DFT results

Rb₄Na₂Li₂SrCa₇I₂₄ (P1)
functional: r2SCAN+rVV10
calculated band gap: 4.32 eV

La₂HfRuO₆ (11-2) (P2₁/c)
functional: r²SCAN
surface energy: 1.41 J/m2

ordered Sn₀.₅Ge₀.₅Se (R3m)
functional: r2SCAN+rVV10
density: 5.79 g/cm³
energy above competing phases: 64 meV/atom
cohesive energy: 3.53 eV/atom

Hf₃Si₂As₄ (001) (Pmmn), slab: large
functional: r²SCAN
adsorption energy of H by r2SCAN: -0.45 eV

V₂AlB₈ (C2/m)
functional: r²SCAN
volume: 7.8 Å³/atom

monoclinic Gd₂MoO₆
functional: r2SCAN+rVV10
remark: the magnetic order is undecided
largest atomic moment: 6.84 μB
magnetisation: 0.00 T
lead of parallel spins over the best other order: -2 meV per magnetic atom

K₁₂Ti₁₁RuS₃₀ (P1)
functional: r2SCANh
calculated band gap: 1.51 eV

CaGe (I4₁/amd)
functional: r²SCAN
density: 3.78 g/cm³
energy above competing phases: 41 meV/atom
cohesive energy: 3.70 eV/atom
states at Fermi level: 0.43 per eV per atom

Pb₂Y₂O₇ (110) (Fd-3m)
functional: r²SCAN
surface energy: 1.40 J/m2

NaPO3NH3 (R-3)
functional: r2SCAN+rVV10
density: 2.28 g/cm³
energy above competing phases: 59 meV/atom
cohesive energy: 4.29 eV/atom

Fe₇Al (I4/mmm)
functional: r²SCAN
mean energy of a set of vacancies: 1.93 eV

BaIr₂O₆ (0001) (P6₃/mcm)
functional: r²SCAN
ionization energy: 2.84 eV

Ba₁₅Sc₁₆Ir₄O₄₅ (P1)
functional: HSE06
calculated band gap: 3.19 eV

orthorhombic YPdAl (010)
functional: RPA, on RPBE's structures
adsorption energy of CO in the RPA: -1.45 eV

CoRhGe₂ (P2₁/c)
functional: r²SCAN
energy of formation: -0.32 eV/atom

InAlSiO₅ (Pnma)
functional: r²SCAN
net moment: 0.00 μB/atom